Simulation summary

## NaNd(SO4)2 (space group P-1, No. 2), V_S^{0} center, Wyckoff position 2i (0.13, 0.32, 0.79), S-rich limit
r2SCAN meta-GGA results
formation energy: 9.04 eV

## thiospinel NiRh2S4, V_S^{0} center, S-rich
r2SCAN meta-GGA results
formation energy: 2.37 eV

## La5Si3O13 (space group P63/m, No. 176), V_O^{0} center, 6h position, fractional coordinates 0.53, 0.12, 0.25, under oxygen-rich conditions
r2SCAN meta-GGA results
remark: Another defect let the crystal relax to a form that is 13 meV per atom lower, so the crystal is unstable at 0 K
formation energy: 3.73 eV

## Bi2O2S (space group Pnnm, No. 58), V_O^{0} center, O-rich
r2SCAN meta-GGA results
formation energy: 3.32 eV

## WMoS4 (space group Amm2), neutral Mo vacancy, Mo-rich
r2SCAN+rVV10 results
formation energy: 7.14 eV

## niggliite (PtSn), V_Pt^{0} center, Pt-rich
r2SCAN meta-GGA results
formation energy: 1.46 eV

## InAl2N3 (space group Cmc21, No. 36), V_Al^{0} center, Al-rich
r2SCAN meta-GGA results
formation energy: 9.68 eV

## langasite-type Sr3Al3TaSi2O14, V_Al^{0} center, Al-rich
r2SCAN meta-GGA results
formation energy: 12.83 eV

## NiSbS (space group P213, No. 198), V_Ni^{0} center, Ni-rich
r2SCAN meta-GGA results
formation energy: 1.18 eV

## CaRuGa2 (space group Pnma, No. 62), V_Ru^{0} center, Ru-rich
r2SCAN meta-GGA results
formation energy: 1.18 eV

## La2Sn2O7 (space group Fd-3m, No. 227), V_La^{0} center, La-rich
r2SCAN meta-GGA results
formation energy: 13.94 eV

## Al (space group Im-3m), neutral Al vacancy, Al-rich
r2SCAN meta-GGA results
formation energy: 0.04 eV
experimental value: Al (Fm-3m): vacancy formation energy 0.67 eV (monovacancy)

## Ca6Ir2Ag (space group Immm, No. 71), V_Ca^{0} center, 8m site (0.3, 0, 0.25), in the Ca-rich limit
r2SCAN meta-GGA results
formation energy: 1.51 eV

## ordered Ga0.875Al0.125P (space group F-43m, No. 216), V_P^{0} center, in the phosphorus-rich limit, 16e position at fractional coordinates 0.88, 0.88, 0.88
r2SCAN meta-GGA results
formation energy: 4.12 eV

## Co2VAl (space group Fm-3m), neutral Al vacancy, Al-rich
r2SCAN meta-GGA results
formation energy: 4.17 eV

## Sr4Hf3ZrO12 (space group P-1, No. 2), V_O^{0} center, Wyckoff position 2i (0.43, 0.48, 0.75), O-rich limit
r2SCAN meta-GGA results
formation energy: 7.13 eV

## CaY2O4 (space group Fd-3m), neutral O vacancy, O-rich
r2SCAN meta-GGA results
formation energy: 7.01 eV

## LaCrSe3 (space group Pnma, No. 62), V_Se^{0} center, Se-rich chemical potential, lattice site 4c, frac. coords. [0.49, 0.25, 0.11]
r2SCAN meta-GGA results
formation energy: 2.56 eV

## ordered NiGe0.75Si0.25 (space group P21/m, No. 11), V_Ni^{0} center, in the nickel-rich limit, 2e position at fractional coordinates 0.99, 0.25, 0.6
r2SCAN meta-GGA results
formation energy: 1.35 eV

## PdAsS (space group P213, No. 198), V_S^{0} center, S-rich
r2SCAN meta-GGA results
formation energy: 1.53 eV

## sudovikovite (PtSe2), V_Pt^{0} center, Pt-rich
r2SCAN+rVV10 results
formation energy: 3.36 eV

## YCu2Si2 (space group I4/mmm), neutral Si vacancy, Si-rich
r2SCAN meta-GGA results
formation energy: 2.32 eV

## Zn3MoN4 (space group Pmn21, No. 31), V_N^{0} center, under N-rich growth conditions, 2a site at x = 0, y = 0.83, z = 0.15
r2SCAN meta-GGA results
formation energy: 2.82 eV

## GaAl2As3 (space group Cc, No. 9), V_Ga^{0} center, Ga-rich
r2SCAN meta-GGA results
formation energy: 4.16 eV

## ErIrGa (space group Pnma, No. 62), V_Er^{0} center, Er-rich
r2SCAN meta-GGA results
formation energy: 4.08 eV

## V7Al45 (space group C2/m), neutral V vacancy, site 8j at 0.09 0.33 0.42, V-rich
r2SCAN meta-GGA results
formation energy: 1.85 eV

## BaZnGe (space group P63/mmc, No. 194), V_Ge^{0} center, Ge-rich
r2SCAN meta-GGA results
formation energy: 2.31 eV

## hexagonal CuS, V_S^{0} center, in the sulfur-rich limit, 4e position at fractional coordinates 0, 0, 0.06
r2SCAN meta-GGA results
formation energy: 1.74 eV

## TiV2O7 (space group Pa-3, No. 205), v_V^{0} center, V-rich
r2SCAN meta-GGA results
formation energy: 11.35 eV

## B2 VRu (space group Pm-3m), neutral Ru vacancy, Ru-rich
r2SCAN meta-GGA results
formation energy: 1.78 eV

## ilmenite NiTiO3 (space group R-3, No. 148), V_O^{0} center, O-rich
r2SCAN+U results
formation energy: 5.69 eV

## hexagonal perovskite Ba5Nb4O15, V_O^{0} center, Wyckoff position 6i (0.16, 0.84, 0.39), O-rich limit
r2SCAN meta-GGA results
formation energy: 5.71 eV